Simulation summary

## NbZn2Ag (space group P4/mmm)
HSE06 results
density of states within about 0.2 eV of the Fermi energy: 0.280 states/eV per atom
⟨v_F⟩: 7.244 10⁵ m/s

## ScC2 (space group P6/mmm)
MS0 results
density of states within about 0.2 eV of the Fermi energy: 0.328 states/eV per atom
⟨v_F⟩: 6.733 10⁵ m/s

## Mn (space group R-3m), at 10 GPa
r²SCAN-L results
density of states within about 0.2 eV of the Fermi energy: 1.369 states/eV per atom
⟨v_F⟩: 2.897 10⁵ m/s

## Ta2WTi (space group Fm-3m)
LDA results
density of states within about 0.2 eV of the Fermi energy: 1.395 states/eV per atom
⟨v_F⟩: 4.840 10⁵ m/s

## Zr6ZnP2 (space group P-62m)
WC results
density of states within about 0.2 eV of the Fermi energy: 0.861 states/eV per atom

## CaYIr2Ga (space group Imm2), +3% shear strain between [001] and [100]
SCAN results
density of states within about 0.2 eV of the Fermi energy: 0.524 states/eV per atom

## MgAu5As (space group P4/mmm)
PBEsol results
remark: doubtful
density of states within about 0.2 eV of the Fermi energy: 0.315 states/eV per atom

## TaNi5 (space group Cmmm)
AM05 results
density of states within about 0.2 eV of the Fermi energy: 0.794 states/eV per atom